First-principles data

Compound & Space group & Theory & Result \\
\hline
MgSc₂Te₄ & R-3m, #166 & BEEF-vdW & elastic constant C13 3.48 GPa; elastic constant C33 18.11 GPa; elastic constant C44 5.85 GPa; Poisson's ratio (Hill average) 0.206 \\
Al₅PAs₃Sb & R3m, #160 & DFT-PBEsol & elastic constant C13 37.07 GPa; elastic constant C33 137.5 GPa; elastic constant C44 32.69 GPa; Poisson's ratio (Hill average) 0.271; Vickers hardness (empirical estimate) 5.690 GPa; longitudinal speed of sound in a polycrystal 5.756 km/s \\
In₄AlP₅ & I-4m2, #119 & DFT-PBEsol & elastic constant C13 55.41 GPa; elastic constant C33 99.00 GPa; elastic constant C44 45.81 GPa; Poisson's ratio (Hill average) 0.289; Vickers hardness (empirical estimate) 5.230 GPa; longitudinal speed of sound in a polycrystal 5.163 km/s \\
Fe₃CoPt₂ & P4/mmm, #123 & DFT-PBEsol & elastic constant C13 191.9 GPa; elastic constant C33 308.5 GPa; elastic constant C44 123.0 GPa; largest spin moment on one atom 2.943 μB; Poisson's ratio (Hill average) 0.313; longitudinal speed of sound in a polycrystal 5.092 km/s \\